bare (100) face of TiN, MoCl5 adsorbed on a full inhibitor layer of pentanenitrile (bound by BuCN → C5H8N* + ½ H2; 2.8 per nm²), less one molecule per cell,, in-plane cell area 1.78 nm²; r²SCAN+rVV10 (remark: its electronic state is in doubt); shortest distance from the molecule's Cl to the surface's Ti 2.40 Å; height of the precursor's Mo above the undisturbed layer's top heavy atom -2.7 Å; net Bader charge of the adsorbed molecule -1.43 e